First-principles data

crystal, symmetry, method, remark, result
Cl2CsLi, P4/nmm, PBEsol, -, lowest optical phonon at the zone centre (negative if imaginary) 33.15 cm⁻¹
CuInSb, P4/nmm, MACE-MPA-0 (machine-learned potential), -, lowest optical phonon at the zone centre (negative if imaginary) 45.80 cm⁻¹
Sr2FeAuP2, P-6m2, PET-OMat-S (machine-learned potential), not the ground state, lowest optical phonon at the zone centre (negative if imaginary) 67.33 cm⁻¹
GaSiCN, P3m1, PBEsol, -, lowest optical phonon at the zone centre (negative if imaginary) 194.0 cm⁻¹; mean lattice thermal conductivity at 300 K 196.7 W/(m K); lattice thermal conductivity across the c axis at 300 K 211.6 W/(m K); lattice thermal conductivity along the c axis at 300 K 166.8 W/(m K); mean lattice thermal conductivity at 300 K with a single isotope of each element 214.0 W/(m K)